Calculations on As substituting for S in Be2SSe (I-42d) (1 in 8) with r2SCAN meta-GGA (remark: doubtful) yield a net spin magnetic moment per cell of 0.330 μB and a maximum spin magnetic moment on a single atom of 0.100 μB.

Calculations on Hf1 Pd5 Sc4(110) surface (P4/mmm) (9.2 Å slab) with DFT (PBEsol) yield an electron work function of 3.66 eV.

With HSE06 hybrid DFT, we obtain for a neutral missing phosphorus atom (VP) (site 3 of 4) in ordered AlP0.8As0.2 (Cm) (50-atom supercell) a calculated width of the largest electronic gap close to E_F of 1.417 eV, a calculated energy gap between occupied and unoccupied states of 0.529 eV, a net spin magnetic moment per cell of 1 μB and a maximum spin magnetic moment on a single atom of 0.117 μB.

Calculations on a phosphorus-for-arsenic substitution (PAs) (site 1 of 2) in ordered AlAs0.75Sb0.25 (I-42m) (substituted fraction x = 1/15) with SevenNet-0 (machine-learned potential) yield a substitution energy E_sub of -0.19 eV.

Calculations on a neutral missing germanium atom (VGe) (next to 1 Si and 3 Sn) in ordered Si0.5Ge0.1875Sn0.3125 (P1) (32-atom simulation cell, with respect to the elemental phases) with r2SCAN meta-GGA yield a formation enthalpy of 1.98 eV.

With AM05, we obtain for an arsenic-for-silicon substitution (AsSi) in Hf1 Si1 W1 (Pnma) (substituted fraction x = 1/8) an average DOS within approximately ±0.4 eV of the Fermi level of 0.439 states/eV per atom.

Calculations on the (010) surface of In4GaTe5 (Immm) (12.3 Å film) with r2SCAN meta-GGA yield an E_surf of 0.17 J m-2.

With PET-OMat-S (machine-learned potential), we obtain for Ir5Rh4Co (P4/mmm) an elastic stiffness c44 of 209.9 GPa, a ν_VRH of 0.243, a polycrystalline longitudinal sound velocity of 5.496 km s⁻¹, an isotropic aggregate V_S of 3.202 km s⁻¹ and a θ_D^el of 439.5 K.

With HSE06 hybrid DFT, we obtain for the (001) surface of tetragonal YC2 (I4/mmm) (6.1 Å film) an electron work function of 4.14 eV.

With r2SCAN+SOC, we obtain for Ga4 Hg1 P4 Se1 (R3m) (remark: doubtful: it includes the strain energy of another functional's geometry) an E_form of -0.45 eV/atom.

With DFT (PBEsol), we obtain for Al1 Rh2 Sc3(101) surface (P4/mmm) (12.3 Å slab) (remark: doubtful) an average DOS within approximately ±0.2 eV of the Fermi level of 0.650 states/eV per atom.

Calculations on a manganese-for-magnesium substitution (MnMg) in rock salt magnesium selenide (Fm-3m) (substituted fraction x = 1/27) with HSE06 hybrid DFT yield a net spin magnetic moment per cell of 5 μB and a maximum spin magnetic moment on a single atom of 4.623 μB.